Calculated properties

| Compound | System | Functional | Remark | Result |
|---|---|---|---|---|
| α-cristobalite SiO2(101) with 4.9 single silanols per nm² | band of the antisymmetric Mo-Cl stretch of Cl bonded to Mo (one mode per cell) at the reacting site before the step O-MoCl4* + H2S → O-MoCl3(SH)* + HCl (earlier: MoCl5 binds at O-H and loses Cl as HCl), 1.6 nm² cell | rev-vdW-DF2 | such values missed their lab check in r2SCAN+rVV10 | harmonic vibrational frequency 421 1/cm |
| amorphous GeSe | one H2 molecule, at one cell's lowest site, centred 2.78 Å from the nearest atom of the undisturbed glass, closest contact H to Se 2.73 Å, at rest | r2SCAN+rVV10 | a learned potential made the glass | Bader charge q_mol of the molecule -0.03 e; internuclear distance of the molecule's bond 0.752 angstrom; maximum atomic displacement of the glass 0.23 angstrom; host strain energy 0.04 eV |
| amorphous Ga-Zn oxide (Ga:Zn = 1:1) | O atom (bonded to 1 Ga and 2 Zn; 1.68 Å from the defect) at an O vacancy (charge +2; the missing O was bonded to 2 Ga and 1 Zn; nearest metals Zn at 1.5 Å, Ga at 2.1 Å, Ga at 2.9 Å, Zn at 3.1 Å and Ga at 3.3 Å) | r²SCAN | such values missed their lab check; a learned potential made the glass; includes a lasting rearrangement of the glass | NQCC C_Q for ¹⁷O 4.63 MHz; electric-field-gradient (EFG) asymmetry η 0.60 |
| Cl adsorbed on clean In0.5Ga0.5As(110), coverage 16.5 nm⁻² | 1.46 nm^2 surface supercell | r2SCAN+rVV10 | a rebuilt layer, which a real surface needn't reach; the alloy is an ordered stand-in | N_broken (back bonds, per cell) 19 |